Simulation summary

Crystal; Space group; Case; Functional; Remark; Result; experiment
N; P42/mnm; at 1 GPa; HSE06+D3; doubtful: two programs disagree under rVV10; "lattice constant a 3.774 Å; shortest distance from N to its first shell of neighbours 1.101 Å; longest distance from N to its first shell of neighbours 1.101 Å; change in volume -13.98 %"; -
ordered LaTa0.5Nb0.5O4; C2, monoclinic; -; GW (G₀W₀@HSE06); -; calculated band gap 5.96 eV; -
Fe2Rh8Zn2SnPb3; I4/mmm, tetragonal; uniaxial strain ∥ [001]: +1.6%; hybrid DFT (HSE06); -; calculated band gap 0.00 eV; -
V3B2; P4/mbm, tetragonal; (001) biaxial strain, ε = +1.6%; vdW-DF3-opt2; -; "density of states within about 0.2 eV of the Fermi level 0.397 states/eV per atom; energy relative to the unstrained cell 8.505 meV/atom; mean in-plane stress, positive in tension 8.479 GPa"; -
rutile WO2; P42/mnm; -; WC; -; density of states within about 0.2 eV of the Fermi level 0.267 states/eV per atom; -
CoIrSb2O8; P-1, triclinic; (010) biaxial strain, ε_∥ = +1.5%, ε_⊥ = 0; DFT-PBEsol; -; "density of states within about 0.4 eV of the Fermi level 0.523 states/eV per atom; energy relative to the unstrained cell 3.437 meV/atom; mean in-plane stress, positive in tension 3.557 GPa"; -
ordered Cd0.125Hg0.875S0.625Se0.375; P3m1, trigonal; -; DFT (r2SCAN); doubtful; formation energy -0.28 eV per atom; -
C7H5IO2; P21; -; MS-PBEl; doubtful; hole mass (harmonic mean over directions) 2.432 m_e; -
Ag2CrSe2F; Pmmn; no spin; DFT-PBEsol; -; "density of states within about 0.4 eV of the Fermi level 0.732 states/eV per atom; energy relative to the ferromagnetic start 883.3 meV per Cr atom"; -
Cd3SiO; Imma, orthorhombic; -; DFT-PBEsol; -; volume 18.4 Å³ per atom; -
Sr2CoZnO2S2; P3m1, trigonal; -; hybrid DFT (HSE06); -; "onset of strong absorption (10 per μm) 4.327 eV; reflectance at 589 nm 12.37 %; refractive index at 589 nm 2.085; extinction coefficient at 589 nm 0.000; refractive index at 193 nm 2.463; extinction coefficient at 193 nm 0.735"; -
MgPbZn2Te4; Amm2; on the lattice of MgCdZn2Te4; hybrid DFT (HSE06); -; "calculated smallest direct gap 1.734 eV; hole mass (harmonic mean over directions) 0.374 m_e"; -
ordered CsBaAs0.5Sb0.5; P4mm, tetragonal; -; PBEsol+D3(BJ)+U+SOC; -; electron effective mass 0.26 electron masses; -
Os4FeGa5; P4/mmm, tetragonal; (110) biaxial strain, ε_∥ = +1.6%, ε_⊥ = 0; DFT-PBEsol; doubtful; energy relative to the unstrained cell 10.57 meV/atom; -
Sn4S5Te3; P3m1; +1% uniaxial strain along [1-100]; r2SCAN+D3(BJ); -; mean transverse strain -0.328 %; -
YCo2B2; Fddd; -; hybrid DFT (HSE06); -; density of states within about 0.2 eV of the Fermi level 0.298 states/eV per atom; -
ε-In2S3; -; -; hybrid DFT (HSE06); -; calculated smallest direct gap 1.643 eV; In2S3 (β, tetragonal, spinel type, I41/amd): smallest direct gap 2.03 eV
Na2MnS2; Ibam, orthorhombic; -; DFT-PBEsol; not the ground state; volume 21.4 Å³ per atom; -
Zn2SiO4-II; -; uniaxial strain ∥ [001]: -3%; DFT-PBEsol; doubtful; hole mass (harmonic mean over directions) 2.696 m_e; -
ZnMoO3; R3c, rhombohedral; -; CHGNet 0.3.0 (machine-learned potential); -; volume 11.5 Å³ per atom; -
Bi2FeScO6; P4/mmm, tetragonal; -; MACE-MPA-0 (machine-learned potential); -; bulk modulus 148 GPa; -
Ca2GeSb2; Cmc21, orthorhombic; -; DFT (r2SCAN); -; volume 29.2 Å³ per atom; -
YMnCuP2; I-4m2, tetragonal; -; DFT (LDA); not the ground state; magnetic moment 0.32 μB per atom; -
Mn8Sn; I4/mmm, tetragonal; uniaxial strain ∥ [001]: +1%; PET-OMat-S (machine-learned potential); -; "energy relative to the unstrained cell 0.454 meV/atom; uniaxial stress, positive in tension 1.174 GPa"; -